Within optB88-vdW//rev-vdW-DF2, further H atom added to Rh(111) with an existing H coverage of 10.2 atoms nm⁻² (surface cell area 1.57 nm²) (remark: the same calculation in rev-vdW-DF2 missed its lab check on clean surfaces; the clean surface's cell may differ in width) is found to have a change in E_ads with respect to the pristine surface (positive = less strongly bound) of 0.05 eV. Within optB88-vdW//rev-vdW-DF2, Ru(PF₃) adsorbed on O-precovered Ru(0001) with 9.8 O atoms per nm² (surface cell area 1.02 nm²) (remark: the same calculation in rev-vdW-DF2 missed its lab check on clean surfaces; a bond is so stretched that an adsorbate may be little more than its pieces; a ligand is bound by another atom than usual) is found to have a change in E_ads with respect to the pristine surface (positive = less strongly bound) of 0.89 eV. Within RPBE//rev-vdW-DF2, Al(dmap)(CH3) adsorbed on Al-terminated θ-CuAl2(001) precovered with 10.9 O per nm² (1.83 nm² cell, dmap: 1-dimethylamino-2-propoxide) (remark: the same calculation in rev-vdW-DF2 missed its lab check on clean surfaces; the surface itself rearranges; the layer rearranges into a lower form than its reference; the clean surface's cell may differ in width) is found to have a change in E_ads with respect to the pristine surface (positive = less strongly bound) of -0.69 eV. Within rev-vdW-DF2, adsorbed NH₂ on a molybdenum (110) surface already covered with 1.1 ethylbenzene molecules per square nanometer (1.75 nm² cell, PhEt: ethylbenzene) (remark: this method missed its lab check on clean surfaces; the clean surface's cell may differ in width) is found to have a change in E_ads with respect to the pristine surface (positive = less strongly bound) of 0.05 eV. adsorbed CO₂ on tetragonal MoSi₂(112) (Si termination, 12.1 O/nm² preadsorbed) (surface cell area 1.24 nm²) was studied in RPBE//rev-vdW-DF2 (remark: the same calculation in rev-vdW-DF2 missed its lab check on clean surfaces; the surface itself rearranges; the layer has a lower arrangement that the search missed; may include a further rebuilding of the surface; it binds differently on the clean surface), where its change in E_ads with respect to the pristine surface (positive = less strongly bound) equals 0.21 eV. Within RPBE//rev-vdW-DF2, Ni(iPr-dad)2 adsorbed on Al/Ni-terminated NiAl(110) precovered with 12.2 Al per nm² (1.64 nm² cell, iPr-dad: 1,4-diisopropyl-1,4-diazabutadiene) (remark: the same calculation in rev-vdW-DF2 missed its lab check on clean surfaces; it binds differently on the clean surface) is found to have a change in E_ads with respect to the pristine surface (positive = less strongly bound) of -0.03 eV. an adsorbed carbon atom on Si-terminated TiSi₂(111) (C54 phase) in the presence of 13.2 preadsorbed Si atoms per nm² (surface cell area 1.36 nm²) was studied in r2SCAN+rVV10//rev-vdW-DF2 (remark: the same calculation in rev-vdW-DF2 missed its lab check on clean surfaces; the surface itself rearranges; the search may have missed a lower arrangement of the layer), where its change in E_ads with respect to the pristine surface (positive = less strongly bound) equals -0.24 eV. Within optB88-vdW//rev-vdW-DF2, SiH₃SiH₂ on Si-terminated CoSi₂(111) with a preadsorbed CH₂CHCH₂ density of 6.3 × 10¹⁴ cm⁻² (surface cell area 1.12 nm²) (remark: the same calculation in rev-vdW-DF2 missed its lab check on clean surfaces; the surface itself rearranges; the layer rearranges into a higher form than its reference, and a lower one may exist; a bond is so stretched that an adsorbate may be little more than its pieces; the search may have missed a lower arrangement of the layer) is found to have a change in E_ads with respect to the pristine surface (positive = less strongly bound) of 1.66 eV. Within optB88-vdW//rev-vdW-DF2, RuF₃ on Al-terminated RuAl(100) with 4.7 I atoms per nm² preadsorbed (surface cell area 1.07 nm²) (remark: the same calculation in rev-vdW-DF2 missed its lab check on clean surfaces; an adsorbed state may be short-lived) is found to have a change in E_ads with respect to the pristine surface (positive = less strongly bound) of -0.01 eV. Ni(tmeda)Cl2 adsorbed on Ni/Si-terminated NiSi(111) precovered with 2.6 H per nm² (1.54 nm² cell, tmeda: tetramethylethylenediamine) was studied in RPBE//rev-vdW-DF2 (remark: the same calculation in rev-vdW-DF2 missed its lab check on clean surfaces; an adsorbed state may be short-lived; it may split as it lands; may be bound too weakly, as this method favours another spin; it binds differently on the clean surface), where its change in E_ads with respect to the pristine surface (positive = less strongly bound) equals 0.42 eV. Within RPBE//rev-vdW-DF2, SiH₂Cl₂(ads) on (Co,Si)-terminated CoSi(100) with preadsorbed Co (20.5 nm⁻²) (surface cell area 1.17 nm²) (remark: the same calculation in rev-vdW-DF2 missed its lab check on clean surfaces; it may split as it lands; an adsorbed state may be short-lived; it binds differently on the clean surface) is found to have a change in E_ads with respect to the pristine surface (positive = less strongly bound) of 1.03 eV. Within rev-vdW-DF2, NH3 adsorbed on Ir(111) precovered with 3.1 acac per nm² (1.61 nm² cell, acac: acetylacetonate) (remark: this method missed its lab check on clean surfaces; the layer rearranges into a higher form than its reference, and a lower one may exist; the layer has a lower arrangement that the search missed; the search may have missed a lower arrangement of the layer; the clean surface's cell may differ in width) is found to have a change in E_ads with respect to the pristine surface (positive = less strongly bound) of 0.47 eV.